First-principles data

Hf5CN4 (No. 139), ε_[110] = -3%, uniaxial by PET-OMat-S (machine-learned potential) -> E_strain 18.30 meV/atom, applied uniaxial stress (σ > 0 for tension) -17.48 GPa
MgAl3B8 (No. 47), (001) plane strained biaxially by +3.6%, remaining dimensions unchanged by PET-MAD-S 1.6 (machine-learned potential) -> E_strain 28.91 meV/atom, mean in-plane stress (negative in compression) 14.14 GPa
carbon (C) (No. 227), (110) in-plane biaxial strain of +3% by PET-OMat-S+D3(BJ) (machine-learned potential) -> E_strain 36.06 meV/atom, mean in-plane stress (negative in compression) 32.26 GPa
Fe2CoPt3Ni2 (Pmm2), +0.5% biaxial strain in the (001) plane by MACE-MPA-0 (machine-learned potential) -> E_strain 0.591 meV/atom, mean in-plane stress (negative in compression) 1.419 GPa
willemite-II silicon nitride, ε_[111] = -1.5%, uniaxial by PBEsol -> E_strain 3.582 meV/atom, applied uniaxial stress (σ > 0 for tension) -7.751 GPa
ZrTi2N3 (I4/mmm), +2% biaxial strain in the (001) plane, other dimensions held by PET-MAD-S 1.6 (machine-learned potential) -> E_strain 15.43 meV/atom, mean in-plane stress (negative in compression) 11.13 GPa
Cs2MgH2F2 (No. 139), ε_[001] = -3%, uniaxial by PBEsol -> E_strain 2.197 meV/atom, applied uniaxial stress (σ > 0 for tension) -1.154 GPa
WMo2Al (Ama2), -1.2% uniaxial strain along [001] by EAM (force field) -> E_strain 1.988 meV/atom, applied uniaxial stress (σ > 0 for tension) -3.176 GPa
KLaSn2O6 (P4/mmm), +0.8% biaxial strain in the (100) plane by MACE-MPA-0 (machine-learned potential) -> E_strain 1.681 meV/atom, mean in-plane stress (negative in compression) 2.387 GPa
Ru4Ir (No. 8), ε_[010] = +1.5%, uniaxial by MACE-MPA-0 (machine-learned potential) -> E_strain 5.605 meV/atom, applied uniaxial stress (σ > 0 for tension) 8.376 GPa
ordered In0.25Al0.75N (No. 8), ε_[010] = +3%, uniaxial by PET-MAD-S 1.6 (machine-learned potential) -> E_strain 9.027 meV/atom, applied uniaxial stress (σ > 0 for tension) 8.100 GPa
B2 AlPd (No. 221), ε_[110] = -0.8%, uniaxial by PET-OMAD-S (machine-learned potential) -> E_strain 0.436 meV/atom, applied uniaxial stress (σ > 0 for tension) -1.200 GPa
InGaAlAs3 (No. 44), ε_[010] = -0.5%, uniaxial by PBE -> E_strain 0.201 meV/atom, applied uniaxial stress (σ > 0 for tension) -0.458 GPa
Al2NP (No. 160), ε_[1-100] = +2%, uniaxial by PET-MAD-S 1.6 (machine-learned potential) -> E_strain 3.054 meV/atom, applied uniaxial stress (σ > 0 for tension) 3.236 GPa
boron phosphide (BP) (No. 194), ε_[1-100] = -1%, uniaxial by vdW-DF-cx -> E_strain 1.831 meV/atom, applied uniaxial stress (σ > 0 for tension) -3.760 GPa
HfN (P63/mmc), -3% biaxial strain in the (0001) plane, other dimensions held by PET-MAD-S 1.6 (machine-learned potential) -> E_strain 40.70 meV/atom, mean in-plane stress (negative in compression) -20.76 GPa
NaSr3BiO6 (No. 167), ε_[1-100] = +2.4%, uniaxial by PBE -> E_strain 2.464 meV/atom, applied uniaxial stress (σ > 0 for tension) 2.232 GPa
Mg4GeSiO8 (No. 156), (10-10) in-plane biaxial strain of +2.25% by SevenNet-l3i5 (machine-learned potential) -> E_strain 8.101 meV/atom, mean in-plane stress (negative in compression) 5.064 GPa
ordered Ge0.75Si0.25O2 (No. 148), (10-10) in-plane biaxial strain of -2% by rigid-ion Morse (force field) -> E_strain 10.96 meV/atom, mean in-plane stress (negative in compression) -10.39 GPa
GeAsSe, 2D sheet, in-plane strain: +3%, biaxial by PET-MAD-S 1.6+D3(BJ) (machine-learned potential) -> E_strain 12.55 meV/atom, mean in-plane 2D stress (positive = tensile) 1.480 N/m
Ga3AlAs4 (I-42m), +1% biaxial strain in the (100) plane by PBEsol -> E_strain 1.489 meV/atom, mean in-plane stress (negative in compression) 1.075 GPa
sodium chromite (NaCrO2) (No. 12), (001) in-plane biaxial strain of -1.5% by PET-OMat-S (machine-learned potential) (remark: doubtful) -> E_strain 4.842 meV/atom, mean in-plane stress (negative in compression) -4.882 GPa
HfZrSiGeO8 (No. 119), ε_[110] = -3%, uniaxial by PET-OMat-S (machine-learned potential) -> E_strain 4.577 meV/atom, applied uniaxial stress (σ > 0 for tension) -4.182 GPa
RuIrO4 (Cmmm), -0.8% biaxial strain in the (010) plane by MACE-MPA-0 (machine-learned potential) -> E_strain 2.310 meV/atom, mean in-plane stress (negative in compression) -4.235 GPa
TlInS3 (No. 160), (0001) in-plane biaxial strain of +2% by MACE-MPA-0+D3(BJ) (machine-learned potential) -> E_strain 6.234 meV/atom, mean in-plane stress (negative in compression) 2.177 GPa
Sr2ZrTiO6 (I4/m), +1.8% shear strain between [100] and [001] by CHGNet 0.3.0 (machine-learned potential) -> E_strain 0.748 meV/atom, shear stress σs 1.055 GPa
ordered W0.5Mo0.5O3 (No. 63), (001) in-plane biaxial strain of -4.5% by PBE -> E_strain 69.18 meV/atom, mean in-plane stress (negative in compression) -18.59 GPa
cubic SrTiO3 (Pm-3m), +0.8% biaxial strain in the (001) plane by rigid-ion Morse (force field) -> E_strain 1.204 meV/atom, mean in-plane stress (negative in compression) 1.973 GPa
TiTaSiGe (Pmmm), -1% biaxial strain in the (010) plane by MACE-MPA-0 (machine-learned potential) -> E_strain 3.870 meV/atom, mean in-plane stress (negative in compression) -3.979 GPa
ordered W0.5Mo0.5Se2, 2D sheet, +0.75% in-plane uniaxial strain perpendicular to the shortest lattice vector by MACE-MPA-0 (machine-learned potential) -> E_strain 0.597 meV/atom, uniaxial stress as force per unit width (positive for tension) 0.795 N/m
ordered Ga0.5Al0.5N (No. 123), (001) in-plane biaxial strain of -0.8% by LDA -> E_strain 1.683 meV/atom, mean in-plane stress (negative in compression) -3.944 GPa
antifluorite lithium sulfide, (110) in-plane biaxial strain of +2.4% by revPBE+D3(BJ) -> E_strain 5.420 meV/atom, mean in-plane stress (negative in compression) 2.506 GPa